First-principles data

* MoN (molybdenum mononitride) (space group Pnma, No. 62), V_Mo–Cl complex, 5 Mo and 6 N around the Cl atom, N of the host moved out of lattice position: RPBE on rescaled r2SCAN geometries (remark: not checked against measurements; the small cell strains the interstitial, raising its energy) binding energy of interstitial Cl to the vacancy (positive if they attract, without zero-point energy) 1.91 eV, binding energy of interstitial Cl to the vacancy (positive if they attract, with zero-point energy from r2SCAN) 1.92 eV